With transition-state theory on r²SCAN+rVV10 (no better than guessing on published processes), we obtain for the initial uptake of (1,3-cyclohexadiene)(p-cymene)ruthenium after the inhibitor (dimethylamino)trimethylsilane (100 Pa; a full layer wherever it stays) on bare Ru(0001) versus methylated amorphous SiO2 (a model of SiOCH), with 2.8 Si-CH3 and 1.4 OH per nm² (precursor at 10 Pa) (remark: this method missed its lab check on sticking probabilities; first steps on ideal surfaces, not a film's selectivity; one patch of a glass that a learned potential made; the limits are for a further step that takes 1 s or no time; the slab may have a lower form; this approach missed its lab check on selectivity; uptake on Ru(0001) is rough; uptake on SiOCH is rough) a lower bound on log10 of the ratio of uptake rates, Ru(0001) to SiOCH, at 250 °C of 4.6, a lower bound on log10 of the ratio of uptake rates, Ru(0001) to SiOCH, at 350 °C of 4.0, a log10(uptake rate on Ru(0001) / uptake rate on SiOCH) at 250 °C, upper limit of 5.8 and a log10(uptake rate on Ru(0001) / uptake rate on SiOCH) at 350 °C, upper limit of 7.0.